A neutral La vacancy (16-fold site) in La$_5$Ru$_3$Al$_2$ [No. 199] (40-atom simulation cell, with respect to the elemental phases) was studied in r2SCAN+D3(BJ), where its defect formation enthalpy ΔH$_f$ equals 3.01 eV.

Within WC, CrMoRu$_6$Al$_4$ [No. 38] is found to have an electronic DOS in a window of about ±0.4 eV centered on the Fermi energy of 0.521 states/eV per atom, a spin polarization P close to the Fermi level of 31.92 % and a maximum spin magnetic moment on a single atom of 1.753 μ_B.